Calculated properties

Within HSE06 on r²SCAN geometries, an O atom (bonded to 1 In, 1 Ga and 2 Zn; 2.87 Å from the defect) at interstitial H (charge +1; as a hydroxyl; nearest metals Zn at 2.5 Å, Ga at 2.6 Å, In at 2.6 Å, Zn at 2.9 Å and In at 3.1 Å) in a-InGaZnO4 model prepared by cooling at 270 K/ps (remark: such values missed their lab check; a learned potential made the glass) is found to have a quadrupole coupling C_Q of ¹⁷O of 2.64 MHz.